Computed values

With r2SCAN, we obtain for Br3 Na9 O2 (P-3m1) an in-plane (ab) hole effective mass of 2.2 m_0 and an effective mass of holes in the c direction of 0.70 m_0.